Calculated properties

hexagonal LiRh$_{6}$SiP$_{3}$ (space group P-6m2)
functional: r2SCAN meta-GGA
logarithmic moment ω$_{log}$ of the Eliashberg spectral function at the r2SCAN level: 17.0 meV
intrinsic London penetration depth calculated with r²SCAN: 85 nm
clean-limit coherence length (r2SCAN): 335 nm
superconducting gap variation over the Fermi surface (r2SCAN): 42 %
λ⟨ω²⟩ (r2SCAN): 250 meV²